DFT results

formula & symmetry & system & method & remark & result \\
\hline
HgTe (mercuric telluride) & F$\bar{4}$3m & tin substitutional on tellurium (Sn$_{\mathrm{Te}}$), on 1 of 16 sublattice sites & PBEsol & - & calculated energy of the lowest unoccupied state relative to the highest occupied state 0.000 eV \\
Sr2IrAuIn4 & Amm2 & - & r2SCAN & - & a 7.937 Å; b-axis length 4.509 Å; unit-cell parameter c 11.18 Å \\
Ga$_{5}$P$_{2}$As$_{2}$Sb & C2 & - & PBEsol+D3(BJ) & doubtful: it includes the strain energy of another functional's geometry & formation energy -0.26 eV per atom \\
Zr3SSe3Te2 & P3m1 & Sb substituting for Te (site 1 of 2), 1 in 8 & rVV10 & - & substitution energy E$_{sub}$ 1.27 eV \\
CsCl-type ScPd & - & - & r2SCAN & - & density of electronic states g(E) within roughly 0.4 eV on either side of the Fermi level 0.643 states/eV per atom \\
Hf2Ni2Au & P4/mbm & - & PBEsol & - & density of electronic states g(E) within roughly 0.4 eV on either side of the Fermi level 0.615 states/eV per atom \\
CsIF$_{6}$ (cesium hexafluoroiodate(V)) & R$\bar{3}$ & (11$\bar{2}$0) facet, thickness t = 8.1 Å & r2SCAN & - & electron affinity χ 3.06 eV \\
Sr$_{5}$N$_{2}$Se$_{2}$ & C2/m & - & HSEsol & - & calculated lowest direct band-gap energy E$_{dir}$ 1.630 eV; orientationally averaged effective hole mass (harmonic average) 1.546 mₑ \\
MgCd$_{2}$Te$_{3}$ (110) & Cmc2$_{1}$ & thickness t = 4.5 Å & HSE06 & - & electron affinity χ 2.97 eV \\
Pt$_{2}$PdB (100) & Cmcm & thickness t = 5.1 Å & HSE12s & - & WF 5.09 eV \\
cubic K2MnH6 & #225 & - & r2SCAN & - & a 8.139 Å \\
RuRhCoAl & P3m1 & neutral aluminum-on-ruthenium antisite defect (Al$_{\mathrm{Ru}}$), 36 atoms/cell & HSE06 & - & maximum site-projected spin moment 2.333 μB \\
AlSn$_{4}$ & - & thin film exposing the (001) face, thickness of about 13 Å, with substitution of the outermost Sn by Ge & r2SCAN & - & density of electronic states g(E) within roughly 0.2 eV on either side of the Fermi level 0.455 states/eV per atom \\
LiNbIrAl (110) & F$\bar{4}$3m & thickness t = 4.3 Å & HSE06 & - & WF 3.93 eV \\
Sn3P4 & R-3m & (11-20) surface, 8.2 Å film & PBEsol & - & WF 4.73 eV \\
BaAuIn$_{3}$ (100) & I4mm & thickness t = 9.5 Å & HSE06 & - & WF 3.41 eV \\